orthorhombic Mn3Fe (space group No. 71)
functional: DFT-r2SCAN
formation energy: 0.05 eV/atom

tetragonal ZnVN2 (space group No. 122)
functional: DFT-r2SCAN
formation energy: -0.69 eV/atom

cubic Ti3CrMn2C (space group No. 227)
functional: DFT-r2SCAN
shear modulus: 107 GPa
Young's modulus: 248 GPa

monoclinic YZrAsS5 (space group No. 14)
functional: r²SCAN+rVV10
density: 4.04 g/cm³
energy above competing phases: 28 meV/atom
cohesive energy: 5.08 eV/atom